crystal  space group  case  theory  remark  change in the relaxed work of separation per Y atom (its segregation energy from the crystal to the new surface, negative if it embrittles) [eV]  relative change in the relaxed work of separation (from the pure crystal's) [%]  relaxed work of separation (both faces together) [J/m²]
GaN (gallium nitride)  P63mc  cleavage along a (10-10) plane doped with Y at Ga sites, wurtzite phase, Y areal density 1.51 nm⁻², i.e. 1 per 4 in-plane primitive cells, no net charge, cleavage between atomic layers separated by 1.84 Å, mixed Ga/N termination on each side  r2SCAN  not checked against measurements  -1.45  -9.5  3.36